{"compound": "amorphous Ga-Zn-O with Ga:Zn = 2:1", "system": "Ga atom (bonded to 4 O; 3.36 Å from the defect) at an O vacancy holding one H (charge +1; as H on metal; the missing O was bonded to 2 Ga and 1 Zn; nearest metals Ga at 2.1 Å, Zn at 2.4 Å, Ga at 2.5 Å, Ga at 2.6 Å and Zn at 3.2 Å)", "method": "LAK on r2SCAN geometries", "remark": "such values missed their lab check; a learned potential made the glass", "quadrupole coupling C_Q of ⁷¹Ga [MHz]": -14.2}
{"compound": "N2H4 adsorbed on Rh(111) precovered with 1.3 (Cp) per nm²", "system": "1.57 nm² cell", "method": "optB88-vdW//rev-vdW-DF2", "remark": "the same calculation in rev-vdW-DF2 missed its lab check on clean surfaces; the clean surface's cell may differ in width", "change in adsorption energy from the clean surface (positive if weaker) [eV]": 0.26}
{"compound": "the aqueous cleavage of the Si-O bond of Si(CH2OH)(OH)2-OSiH3 (a cluster model of a low-k film or a silane's monolayer) by acid hydrolysis with H3O⁺", "system": "3 further explicit waters, etchant at 1 mol/L, associative path", "method": "LC-ωPBE-D3(BJ)/SMD//B3LYP-D4", "remark": "this method missed its lab check; the change with temperature is unreliable; probably too high, as the hydronium must stay beside the bond", "log10 of the Eyring rate per bond in s⁻¹ (80 °C, 1 mol/L of etchant)": -0.9, "log10 of the Eyring rate per bond in s⁻¹ (160 °C, 1 mol/L of etchant)": -0.2}
{"compound": "gaseous MoOFCl", "system": "name: chlorofluorooxomolybdenum", "method": "G0W0@ωB97X-D3(BJ)//ωB97X-D3(BJ)", "remark": "not checked against measurements", "binding energy of occupied level 13 (counted from the highest, with levels of like energy grouped) [eV]": 15.7, "binding energy of occupied level 14 (counted from the highest, with levels of like energy grouped) [eV]": 16.4, "binding energy of occupied level 15 (counted from the highest, with levels of like energy grouped) [eV]": 24.9, "binding energy of occupied level 16 (counted from the highest, with levels of like energy grouped) [eV]": 29.1, "binding energy of occupied level 17 (counted from the highest, with levels of like energy grouped) [eV]": 36.0}
{"compound": "Sb adatom on Mo(211)", "method": "transition-state theory on PBEsol with r2SCAN+rVV10's prefactor", "remark": "the same calculation in r2SCAN+rVV10 missed its lab check on barriers; the prefactor is assumed, and may be tenfold off", "rate per path of exchange with a surface atom (25 °C) [s⁻¹]": 1.3e-16, "rate per path of exchange with a surface atom (100 °C) [s⁻¹]": 5.7e-11, "rate per path of exchange with a surface atom (250 °C) [s⁻¹]": 0.00016, "rate per path of exchange with a surface atom (400 °C) [s⁻¹]": 0.60}
{"compound": "GaN(10-10) surface with each top-layer Ga capped by one NH2 and each top-layer N by one H", "system": "band of the antisymmetric C-H stretch of CH3 bonded to Si (6 modes per cell) at the reacting site after the step N-H* + SiMe3(NMe2) → N-SiMe3* + HNMe2, 1.0 nm² supercell", "method": "r2SCAN+rVV10", "remark": "the product may have lower forms", "harmonic wavenumber of the band's lowest mode [cm-1]": 3070, "harmonic wavenumber of the band's highest mode [cm-1]": 3112}
{"compound": "unsupported (100) slab of rutile GeO2 (space group P42/mnm) containing 6 cation layers", "system": "2×2 slab, coverage of 5 H2O per 51 Å² on each face", "method": "r2SCAN on r2SCAN+rVV10 geometries", "remark": "not checked against measurements", "energy relative to the bulk rutile (P42/mnm) phase and free H2O at 0 K [meV per cation]": -99.0}
{"compound": "atomic Br adsorbed on Sc/Si-terminated ScSi(010) (axes c < a < b)", "method": "rev-vdW-DF2", "zero-point energy change on adsorption [eV]": 0.02, "net Bader charge on the adsorbate [e]": -0.74, "work function change on adsorption (one adsorbate per 1.16 nm²) [eV]": 0.54, "highest harmonic wavenumber of the adsorbate [cm-1]": 129}